{"compound": "Cs2TaBr5Cl", "space_group": "I4mm", "method": "r2SCAN+rVV10 shifted to the HSE06 gap", "long-wavelength refractive index": 1.91, "clamped-ion dielectric permittivity ε(∞)": 3.65, "refractive index at 589 nm": 1.97, "static electronic birefringence": 0.014, "birefringence at a wavelength of 589 nm": 0.005, "photon energy at which the direct absorption coefficient reaches 1 μm⁻¹ [eV]": 1.59}
{"compound": "ZrTaPt4", "space_group": "C2/m", "method": "DFT (r2SCAN)", "magnitude of the Ta quadrupole coupling constant [MHz]": 164, "highest Ta NQR frequency [MHz]": 34.7}
{"compound": "MnPt9Ga2", "space_group": "P4/mmm", "method": "DFT (r2SCAN)", "K0 [GPa]": 234}
{"compound": "Sc2FeGa3", "space_group": "P-1", "method": "DFT (r2SCAN)", "cell volume per atom [Å³ per atom]": 17.1}
{"compound": "C4H14Br2N2O", "space_group": "C2/c", "method": "r2SCAN+rVV10 shifted to the HSE06 gap", "refractive index at 39° from [001] at a wavelength of 589 nm": 1.67, "refractive index for 589 nm light polarised parallel to the b-axis": 1.70, "n(589 nm) at 19° from the a axis": 1.72}
{"compound": "Zn11AlSn", "space_group": "C2/m", "method": "DFT (r2SCAN)", "first-neighbor distance r(Zn–Zn) [Å]": 2.56, "minimum Zn–Al interatomic distance [Å]": 2.60, "minimum Zn–Sn interatomic distance [Å]": 3.14}
{"compound": "Cs3YTh2S6", "space_group": "C2/m", "method": "r2SCAN+rVV10", "minimum Y–S interatomic distance [Å]": 2.80, "minimum Th–S interatomic distance [Å]": 2.84, "minimum Cs–S interatomic distance [Å]": 3.44}
{"compound": "TiTaCrRh", "space_group": "F-43m", "method": "DFT (r2SCAN)", "Re(ε) at 633 nm": 17, "Im(ε) at 633 nm": 43}
{"compound": "Ti2Rh2Zn3", "space_group": "C2/m", "method": "DFT (r2SCAN)", "shear modulus of elasticity [GPa]": 52.4, "tensile modulus [GPa]": 139, "negative ratio of transverse to axial strain": 0.33, "density [g/cm³]": 8.01, "K [GPa]": 125, "universal anisotropy index A^U": 1.3}
{"compound": "ScTiGe4", "space_group": "Amm2", "method": "DFT (r2SCAN)", "ε″ (interband, 3 eV)": 20, "ε″ (interband, 5 eV)": 13}
{"compound": "BaAuF", "space_group": "Cmcm", "method": "r2SCAN+rVV10", "resistivity × MFP, worst axis [×10⁻¹⁶ Ω m²]": 881}
{"compound": "La3Mg2Al7", "space_group": "R-3m", "method": "DFT (r2SCAN)", "La 5d orbital occupancy per atom": 2.5, "normalized first moment of the occupied La 5d projected density of states about EF [eV]": -2.00, "La 4f orbital occupancy per atom": 0.1, "normalized first moment of the occupied La 4f projected density of states about EF [eV]": -1.39, "Al 3p orbital occupancy per atom": 2.3, "normalized first moment of the occupied Al 3p projected density of states about EF [eV]": -2.91}